First-principles data

| Formula | System | Functional | on-site force constant of Mg along the softest direction [eV/Å²] | Middle eigenvalue of the on-site force-constant matrix of Mg [eV/Å²] | Maximum principal value of the onsite force-constant tensor Φii of the magnesium atom [eV/Å²] |
|---|---|---|---|---|---|
| tetragonal GeO2 | interstitial magnesium, q = +2 | HSE06 | 7.9 | 18.9 | 41.1 |